Simulation summary

formula, space group, theory, result
CoGa2Ti6, P-62m, DFT (LDA), C33 218.6 GPa; C44 65.83 GPa; Poisson's ratio from the Hill-averaged bulk and shear moduli 0.307
Cs4MgP2, R-3m, DFT (r2SCAN), C33 29.25 GPa; C44 3.16 GPa; Poisson's ratio from the Hill-averaged bulk and shear moduli 0.328; longitudinal wave speed c_L in a polycrystal 2.492 km/s; S-wave velocity of the polycrystalline material 1.262 km/s; elastic-constant Debye temperature T_D 117.2 K
CaHf2Ir2, I4/mmm, DFT-PBEsol, C33 206.9 GPa; C44 30.63 GPa; Poisson's ratio from the Hill-averaged bulk and shear moduli 0.378; longitudinal wave speed c_L in a polycrystal 3.848 km/s; S-wave velocity of the polycrystalline material 1.706 km/s; elastic-constant Debye temperature T_D 206.1 K
BeCd4S5, I-4, DFT-PBEsol, C33 87.77 GPa; C44 32.23 GPa; maximum zone-centre vibrational frequency of the computational cell 500.1 cm⁻¹; Poisson's ratio from the Hill-averaged bulk and shear moduli 0.346; longitudinal wave speed c_L in a polycrystal 4.589 km/s; S-wave velocity of the polycrystalline material 2.226 km/s
N7Nb2Ta3V2, P3m1, DFT-PBEsol, C33 847.7 GPa; C44 240.9 GPa; Poisson's ratio from the Hill-averaged bulk and shear moduli 0.215
Ag2AlY3, P-3m1, DFT-PBEsol, C33 129.0 GPa; C44 27.96 GPa; Poisson's ratio from the Hill-averaged bulk and shear moduli 0.331; longitudinal wave speed c_L in a polycrystal 4.239 km/s; S-wave velocity of the polycrystalline material 2.130 km/s; elastic-constant Debye temperature T_D 249.9 K
Al5TaTi4, P4/mmm, DFT-PBEsol, C33 187.8 GPa; C44 120.8 GPa; Poisson's ratio from the Hill-averaged bulk and shear moduli 0.257; longitudinal wave speed c_L in a polycrystal 6.572 km/s; S-wave velocity of the polycrystalline material 3.757 km/s; elastic-constant Debye temperature T_D 494.4 K
InTe4Y5, I4/m, DFT-PBEsol, C33 169.0 GPa; C44 17.89 GPa; Poisson's ratio from the Hill-averaged bulk and shear moduli 0.281; longitudinal wave speed c_L in a polycrystal 4.140 km/s; S-wave velocity of the polycrystalline material 2.286 km/s; elastic-constant Debye temperature T_D 248.8 K
Br6CaIn2Pb, R3, DFT-PBEsol, C33 19.84 GPa; C44 7.35 GPa; Poisson's ratio from the Hill-averaged bulk and shear moduli 0.391; longitudinal wave speed c_L in a polycrystal 2.461 km/s; S-wave velocity of the polycrystalline material 1.040 km/s; elastic-constant Debye temperature T_D 106.5 K
SSiY2, I4_1/amd, DFT (r2SCAN), C33 179.3 GPa; C44 39.66 GPa; Poisson's ratio from the Hill-averaged bulk and shear moduli 0.218; longitudinal wave speed c_L in a polycrystal 5.969 km/s; S-wave velocity of the polycrystalline material 3.585 km/s; elastic-constant Debye temperature T_D 413.5 K
Al3Rh2Ti, P4/mmm, DFT-PBEsol, C33 203.7 GPa; C44 122.7 GPa; Poisson's ratio from the Hill-averaged bulk and shear moduli 0.268; longitudinal wave speed c_L in a polycrystal 6.598 km/s; S-wave velocity of the polycrystalline material 3.713 km/s; elastic-constant Debye temperature T_D 509.6 K
AgPd2Sc4, R-3m, DFT-PBEsol, C33 127.5 GPa; C44 35.51 GPa; Poisson's ratio from the Hill-averaged bulk and shear moduli 0.380; longitudinal wave speed c_L in a polycrystal 4.530 km/s; S-wave velocity of the polycrystalline material 1.994 km/s; elastic-constant Debye temperature T_D 248.2 K
Ag2CuSnTe4, I-42m, DFT-PBEsol, C33 65.21 GPa; C44 19.09 GPa; Poisson's ratio from the Hill-averaged bulk and shear moduli 0.387; longitudinal wave speed c_L in a polycrystal 3.283 km/s; S-wave velocity of the polycrystalline material 1.410 km/s; elastic-constant Debye temperature T_D 152.8 K
NiV8, I4/mmm, DFT (r2SCAN), C33 300.4 GPa; C44 43.32 GPa; Poisson's ratio from the Hill-averaged bulk and shear moduli 0.369; longitudinal wave speed c_L in a polycrystal 6.433 km/s; S-wave velocity of the polycrystalline material 2.928 km/s; elastic-constant Debye temperature T_D 419.2 K
CrMoW, P3m1, DFT-PBEsol, C33 445.9 GPa; C44 145.8 GPa; Poisson's ratio from the Hill-averaged bulk and shear moduli 0.305; longitudinal wave speed c_L in a polycrystal 5.979 km/s; S-wave velocity of the polycrystalline material 3.166 km/s; elastic-constant Debye temperature T_D 435.8 K
Pt2NiCuAl6, P3m1, DFT-PBEsol, C33 301.7 GPa; C44 82.02 GPa; Poisson's ratio from the Hill-averaged bulk and shear moduli 0.260; longitudinal wave speed c_L in a polycrystal 5.819 km/s; S-wave velocity of the polycrystalline material 3.314 km/s; elastic-constant Debye temperature T_D 444.5 K